## LaNd2SnO (P4/mmm, no. 123), +2% (001) biaxial strain
PBEsol results
remark: doubtful: the cells may be in different spin or electronic states, so their differences needn't come from the stated change
total magnetic moment per atom: 1.61 μB per atom

## CoIn2TiO6 (R3, no. 146), +0.75% (0001) biaxial strain
PBEsol results
out-of-plane strain ε⊥ for the (0001) orientation: -0.792 %